DFT results

| Crystal | Space group | Case | Method | Remark | Shortest S-Ni distance [Å] | Shortest S-Al distance [Å] | Distance of S from the nearest ideal Ni site (a vacated one) [Å] | Length of S's hop [Å] |
|---|---|---|---|---|---|---|---|---|
| Ni₃Al | #221 | interstitial S diffusion, at the highest saddle for diffusion in three dimensions, S next to 5 Ni and 2 Al, host Ni displaced off the lattice sites | r2SCAN meta-GGA | run without spin, though r2SCAN would give the crystal moments | 1.92 | 2.45 | 0.95 | 1.87 |